Computed values

We ran DFT (r2SCAN) on Ru2Pt (I4/mmm) and found that its 4d-projected electron count per Ru site in the occupied bands is 7.1, its occupied Ru 4d band center relative to the Fermi level is -3.21 eV, its 5d-projected electron count per Pt site in the occupied bands is 8.8 and its occupied Pt 5d band center relative to the Fermi level is -3.98 eV.